Simulation summary

Formula; Case; Theory; Remark; Ferroelectric modulation of the two-interface mean electron barrier (P↑ minus P↓) [eV]
short-circuited Ru(0001)/Hf0.5Zr0.5O2(111)/Ru(0001) capacitor with a polar Pca2_1 film; 6 cation planes thick, ordered alloy, hcp Ru strained to fit the film, abrupt single-domain model, polarization counted from cubic fluorite, with 1/2 N added for each outermost cation at its top interface; TASK on r2SCAN+rVV10 geometries; not checked against measurements; -0.07